We ran r2SCAN on CaYIr4Ge4 (P4/mmm) and found that its σ_abs/V for a small spherical nanoparticle in water at λ = 400–700 nm is 17 μm²/μm³ and its σ_abs/V for a small spherical nanoparticle in water at λ = 700–1350 nm is 5.7 μm²/μm³.